- Ag1 Cl3 Rb1 (C2/c): HSE06 theoretical energy band gap 0.0 eV
- F2 I1 O2 Rb1 (Pca2_1): HSE06 theoretical largest spacing between adjacent energy levels near the Fermi level 5.986 eV, theoretical E_LUMO − E_HOMO 5.986 eV
- Cs3CdBr5 (I4/mcm), neutral Cs vacancy (10-fold site), 36-atom cell, from the pure elements: PBEsol E_f 4.7 eV
- Ga3 Rh1 Sn2 Y3, slab model of the (10-10) surface, roughly 12 angstroms thick, using the ordered phase's crystallographic axes, outermost tin atoms replaced by silicon: PBEsol nearest-neighbor distance averaged over all atoms 2.689 angstrom, thickness between the outermost atoms 10.56 angstrom, substituent–host NN distance in the slab 2.568 angstrom
- Ca3SbBr3 (Pm-3m), Sn substituting for Sb, 1 in 4: r2SCAN net spin magnetisation per cell 1 μ_B, maximum spin magnetic moment on a single atom 0.335 μ_B
- Au1 Cu1 In1(001) slab (I4/mmm), 13.6 Å thick layer: rMS-RPBEl (remark: doubtful: it includes the strain energy of another functional's geometry) surface energy σ 0.6 J/m2
- Al1 C3 Hf2 Ta2 (P6_3/mmc): BEEF-vdW enthalpy of formation -0.8 eV per atom
- ordered Mg1.5Zn1.5PdAu2 (Imm2): SevenNet-0 (machine-learned potential) (remark: doubtful: it relaxed to a cell whose proportions differ from the given one's by over 8%) enthalpy of formation -0.5 eV per atom
- N1 Ti1 Zr2 (Immm), neutral H interstitial, simulation box of 36 atoms: PBEsol D(E) averaged from about 0.4 eV below to about 0.4 eV above EF 0.727 states/eV per atom
- PdCuSn4 (Fmmm), neutral Pd-on-Cu antisite, 24-atom cell, from the pure elements: PET-MAD-S 1.6 (machine-learned potential) E_f -1.3 eV
- Ba2GeSe4 (P21/m), S substituting for Se (site 2 of 3), 1 in 16: HSE06 theoretical largest spacing between adjacent energy levels near the Fermi level 2.481 eV, theoretical E_LUMO − E_HOMO 2.481 eV
- Co3 Nb2 Ru1 (P6_3/mmc): r2SCAN D(E) averaged from about 0.4 eV below to about 0.4 eV above EF 1.142 states/eV per atom, DOS spin polarization near EF -14.31 %, maximum spin magnetic moment on a single atom 1.592 μ_B
- TaPt (Pmma): HSE06 (remark: doubtful: it includes the strain energy of another functional's geometry) enthalpy of formation -0.8 eV per atom
- Pd1 Ta3 (Pm-3n): mBEEF mean atomic volume 17 A^3/atom
- As1 Cu1 O4 Tl2 (P2_1): HSE06 theoretical largest spacing between adjacent energy levels near the Fermi level 3.154 eV, theoretical E_LUMO − E_HOMO 3.154 eV
- In3P2As (P1), Si substituting for P (site 1 of 3), 1 in 12: HSE06 theoretical largest spacing between adjacent energy levels near the Fermi level 0.880 eV, theoretical E_LUMO − E_HOMO 0.000 eV